{"compound": "Ta₄Mo", "space_group": "P1̄", "method": "DFT (r2SCAN)", "electronic density of states near the Fermi level (within about 0.4 eV) [states/eV per atom]": 0.948}